Calculated properties

Ag3TaTe4 in P-43m, #215; r2SCAN with spin–orbit coupling; SO split-off energy 0.30 eV; valence-band spin-splitting energy 2 meV; spin splitting Δ_CB 30 meV; conduction-band spin-splitting coefficient α 0.37 eV Å